Simulation summary

According to r2SCAN meta-GGA, NbCo4Zn (F-43m) has a magnetisation of 0.84 T and a spin polarisation at Fermi level of -45 %.
At the r2SCAN meta-GGA level, Cs2NbF6 (Cmcm, No. 63) shows a magnetisation of 0.067 T.
At the r2SCAN+U level, Mn4O7F (Cc) shows a magnetisation of 0.71 T.
According to r2SCAN meta-GGA, Sc6Ni16Si7 (Fm-3m) has a magnetisation of 0.032 T and a spin polarisation at Fermi level of 3 %.
According to r2SCAN+rVV10, Ba7ZnBi2O2 (I4/mmm, No. 139) has a magnetisation of 0.056 T and a spin polarisation at Fermi level of -74 %.
At the r2SCAN+rVV10 level, LaY2Sb (Cmcm, No. 63) shows a magnetisation of 0.18 T and a spin polarisation at Fermi level of 48 %.
At the r2SCAN meta-GGA level, Y5Ru2Sn (I4/mcm, No. 140) shows a magnetisation of 0.043 T and a spin polarisation at Fermi level of 5 %.
At the r2SCAN meta-GGA level, La2MnNi9 (P4/mmm) shows a magnetisation of 0.44 T and a spin polarisation at Fermi level of -52 %.